Mo(CO)6 adsorbed on α-quartz SiO2(0001) with 9.7 × 10¹⁴ geminal silanols per cm², adsorbed without dissociation, 0.70/nm²
functional: r²SCAN+rVV10
adsorption-induced deformation energy of the surface: 0.02 eV
adsorbate deformation energy: 0.00 eV
interaction term of the adsorption energy, with adsorbate and surface in their deformed geometries: -0.62 eV
Ec^nl contribution to E_ads: -0.37 eV

Sn(NMe2)4 adsorbed on bare monoclinic HfO2(-111), coverage 0.76 per nm², intact
functional: r²SCAN+rVV10
adsorption-induced deformation energy of the surface: 1.13 eV
adsorbate deformation energy: 1.69 eV
interaction term of the adsorption energy, with adsorbate and surface in their deformed geometries: -6.29 eV
Ec^nl contribution to E_ads: -1.15 eV